First-principles data

Task: estimate the DFT (PBEsol) result for Ni3Ag (space group I4/mmm).
Answer: net magnetic moment 0.38 μB per atom